| compound | case | functional | remark | activation energy along the proposed path, from the adsorbed reactant [eV] |
|---|---|---|---|---|
| the reaction SiClOCH(CH3)2* → SiOCH(CH3)2* + Cl* on Si/Ti-terminated C54-TiSi2(131) (axes a < b < c) | - | rev-vdW-DF2 | this method missed its lab check; no saddle, and the path may rise further | 0.04 |
| I loss from NbI5* to give NbI4* and I* on the Si-terminated (10-12) facet of NbSi2 already carrying 7.8 Cl adatoms per nm² | 1.53 nm² surface supercell | RPBE//rev-vdW-DF2 | the surface itself rearranges; the layer rearranges into a lower form than its reference; an adsorbed state may be short-lived; it may split as it lands; the layer has a lower arrangement that the search missed; counts from the reactant's rearranged layer; the top may be too high, as its layer is in a higher form than the reactant's; no saddle, as the path falls straight to the products; the reactant is unbound in this method, so this means little | 0.37 |
| reaction AlH(CH3)2* → AlH(CH3)* + CH3* on Al-terminated γ-TiAl(110) precovered with 17.5 Al per nm² | 1.37 nm² surface supercell | r2SCAN+rVV10//rev-vdW-DF2 | the same calculation in rev-vdW-DF2 missed its lab check on clean surfaces' barriers; an adsorbed state may be short-lived; the barrier may be far too high, as the top wasn't joined to the reactant; no saddle, as the path falls straight to the products; the slab's lower magnetic state isn't used | 0.32 |
| reaction Si3H8* → SiH3SiH2* + SiH3* on Co/Si-terminated CoSi(100) precovered with 8.5 Cl per nm² | 1.17 nm² surface supercell | r2SCAN+rVV10//rev-vdW-DF2 | the same calculation in rev-vdW-DF2 missed its lab check on clean surfaces' barriers; the surface itself rearranges; it may split as it lands; the energy of spin polarization is rev-vdW-DF2's; no saddle, and the path may rise further; the slab's lower magnetic state isn't used | 3.02 |